Calculated properties

r²SCAN gives SnAl2MgO6 (#33) an E_f of -2.77 eV per atom.

r²SCAN predicts that ZnOsRe2Zr2 (#63) has an E_f of -0.39 eV per atom.